First-principles data

Calculations on titanium molybdenum carbide (Ti3MoC4) (space group R-3m, No. 166) with DFT (PBEsol) yield a density of states within about 0.2 eV of the Fermi level of 0.289 states/eV per atom, a shear modulus (Hill average) of 207.8 GPa, a Young's modulus (Hill average) of 503.9 GPa, an elastic constant C11 of 568.0 GPa, an elastic constant C12 of 141.0 GPa and an elastic constant C13 of 168.7 GPa. With r2SCAN meta-GGA, we obtain for the Sc-Zn-Al compound Sc2ZnAl (space group P4/mmm, No. 123) a density of states within about 0.2 eV of the Fermi level of 0.565 states/eV per atom and a mean Fermi velocity of 3.859 10⁵ m/s. Calculations on the (100) face of Hf-Rh-Pt-In compound HfRhPtIn (space group I-4m2, No. 119) (6.3 Å thick layer) with HSE06 hybrid DFT yield a density of states within about 0.2 eV of the Fermi level of 0.622 states/eV per atom. Calculations on ZnInGa (space group C2/m) with HSE06 hybrid DFT yield a density of states within about 0.2 eV of the Fermi level of 0.301 states/eV per atom. With MS-PBEl, we obtain for the (311) face of Cu3Au-type TaIr3 (3.5 Å thick layer) a density of states within about 0.2 eV of the Fermi level of 1.371 states/eV per atom. Calculations on a film with its surfaces parallel to the (10-10) planes of Y-Rh-Au compound Y3Rh2Au3 (slab thickness of about 12 Å, indexed in the ordered cell, Rh atoms nearest the surface replaced with Pd) with r2SCAN meta-GGA (remark: doubtful) yield a density of states within about 0.2 eV of the Fermi level of 0.574 states/eV per atom. Calculations on the (010) surface of WPt5 (space group Cmmm) (17.6 Å film) with HSE06 hybrid DFT yield a density of states within about 0.2 eV of the Fermi level of 0.645 states/eV per atom. With HSE06 hybrid DFT, we obtain for the (001) face of sodium ruthenium lead oxide (NaRuPb2O6) (space group P2_1/c, No. 14) (16.1 Å thick layer) a density of states within about 0.2 eV of the Fermi level of 0.101 states/eV per atom, a spin polarisation near the Fermi level of -32.94 % and a largest spin moment on one atom of 1.445 μB. Calculations on the Sc-Zr-In compound ScZr2In3 (space group Cmmm, No. 65) with r2SCAN meta-GGA yield a density of states within about 0.2 eV of the Fermi level of 0.732 states/eV per atom. With DFT (PBEsol), we obtain for the (11-20) face of hafnium zinc indium carbide (Hf4ZnInC2) (space group P-6m2, No. 187) (4.9 Å thick layer) a density of states within about 0.2 eV of the Fermi level of 0.837 states/eV per atom. With r2SCAN meta-GGA, we obtain for a (100) film of ZrAu2 (about 7 Å thick, with Pd for the outermost Au) a density of states within about 0.2 eV of the Fermi level of 1.089 states/eV per atom. Calculations on a film with its surfaces parallel to the (100) planes of BaRh2GeP (about 8 Å thick, with ruthenium in place of the outermost rhodium) with HSE06 hybrid DFT yield a density of states within about 0.2 eV of the Fermi level of 0.304 states/eV per atom. Calculations on the (10-11) face of yttrium manganese germanide (YMn6Ge6) (space group P6/mmm, No. 191) (3.9 Å thick layer) with DFT (PBEsol) yield a density of states within about 0.2 eV of the Fermi level of 0.837 states/eV per atom, a spin polarisation near the Fermi level of 23.18 % and a largest spin moment on one atom of 2.729 μB. With r2SCAN meta-GGA, we obtain for Sc3SeS2 (space group Immm) a density of states within about 0.2 eV of the Fermi level of 0.535 states/eV per atom. Calculations on the (11-20) face of niobium molybdenum ruthenium carbide (NbMoRuC) (space group P-6m2, No. 187) (7.5 Å thick layer) with r2SCAN+D3(BJ)-ATM yield a density of states within about 0.2 eV of the Fermi level of 0.669 states/eV per atom. With r2SCAN+SOC, we obtain for the (10-10) face of hR24-WB3 (7.5 Å thick layer) a density of states within about 0.2 eV of the Fermi level of 0.296 states/eV per atom. Calculations on the (010) face of niobium tungsten ruthenium oxide (Nb2WRuO8) (space group Cmmm, No. 65) (3.4 Å thick layer) with DFT (PBEsol) (remark: doubtful: a missing or small moment may come from starting with too little spin, or none) yield a density of states within about 0.2 eV of the Fermi level of 0.984 states/eV per atom. Calculations on the (11-20) face of mercury phosphide (HgP2) (space group P6_3/mmc, No. 194) (9.9 Å thick layer) with r2SCAN meta-GGA (remark: doubtful) yield a density of states within about 0.2 eV of the Fermi level of 0.245 states/eV per atom. Calculations on the (010) face of Ba-Ag-Sn compound Ba3Ag4Sn2 (space group C2/m, No. 12) (4.8 Å thick layer) with HISS yield a density of states within about 0.2 eV of the Fermi level of 0.510 states/eV per atom. Calculations on the (11-20) face of ordered Ba0.75Ca0.25 (space group P-6m2, No. 187) (8.4 Å thick layer) with HSE06 hybrid DFT (remark: doubtful: a label or description may not fit the structure that was computed) yield a density of states within about 0.2 eV of the Fermi level of 1.058 states/eV per atom. Calculations on the (11-20) face of Co-Cu-Al compound Co2Cu3Al2 (space group R3m, No. 160) (3.9 Å thick layer) with DFT (PBEsol) yield a density of states within about 0.2 eV of the Fermi level of 0.846 states/eV per atom, a spin polarisation near the Fermi level of -36.82 % and a largest spin moment on one atom of 1.888 μB. Calculations on scandium arsenide (Sc2As) (space group P-62m, No. 189) with MS-PBEl yield a density of states within about 0.2 eV of the Fermi level of 1.114 states/eV per atom. Calculations on scandium silicide (ScSi) (space group Pnma, No. 62) with HSE06 hybrid DFT yield a density of states within about 0.2 eV of the Fermi level of 0.363 states/eV per atom. Calculations on a film with its surfaces parallel to the (11-20) planes of Ca-Pt-Al compound CaPtAl2 (slab thickness of about 9 Å, indexed in the ordered cell, Al atoms nearest the surface replaced with Mg) with r2SCAN meta-GGA yield a density of states within about 0.2 eV of the Fermi level of 0.532 states/eV per atom. With HSE06 hybrid DFT, we obtain for the Ru-Ag-Cu compound RuAgCu2 (space group P3m1, No. 156) a density of states within about 0.2 eV of the Fermi level of 0.424 states/eV per atom, a spin polarisation near the Fermi level of -34.49 % and a largest spin moment on one atom of 1.370 μB. Calculations on the (100) face of scandium gallium oxide (Sc4Ga2O) (space group I4/mmm, No. 139) (10.4 Å thick layer) with r2SCAN meta-GGA yield a density of states within about 0.2 eV of the Fermi level of 0.700 states/eV per atom. With r2SCAN meta-GGA, we obtain for a film with its surfaces parallel to the (110) planes of Ir-Co-Al compound IrCo2Al (ca. 7 Å thick) (remark: doubtful: the cell isn't fully relaxed) a density of states within about 0.2 eV of the Fermi level of 0.752 states/eV per atom, a spin polarisation near the Fermi level of -51.68 % and a largest spin moment on one atom of 1.874 μB. With r2SCAN meta-GGA, we obtain for the (10-10) face of Rh-Zn-Al compound RhZn2Al6 (space group P-62m, No. 189) (6.1 Å thick layer) a density of states within about 0.2 eV of the Fermi level of 0.403 states/eV per atom. With r2SCAN meta-GGA, we obtain for the (11-20) face of NiAs-type NbS (8.1 Å thick layer) a density of states within about 0.2 eV of the Fermi level of 0.770 states/eV per atom. Calculations on the (111) surface of MgPt3 (space group Pm-3m) (6.8 Å film) with DFT (PBEsol) yield a density of states within about 0.2 eV of the Fermi level of 1.004 states/eV per atom. Calculations on the (10-10) face of lanthanum bismuth selenide (La3BiSe2) (space group P-3m1, No. 164) (15.2 Å thick layer) with r2SCAN+D3(BJ)-ATM yield a density of states within about 0.2 eV of the Fermi level of 0.538 states/eV per atom. With HSE06 hybrid DFT, we obtain for Ca5Pd4Ag (space group P4/mmm) a density of states within about 0.2 eV of the Fermi level of 0.284 states/eV per atom.